Calculated properties

1. BaZnSbF (P4/nmm): vdW-DF-C09 ΔHf -1.96 eV/atom
2. Ba2HFI2 (P-4m2), (1,1) superlattice: PET-MAD-S 1.6 (machine-learned potential) ΔHf -2.42 eV/atom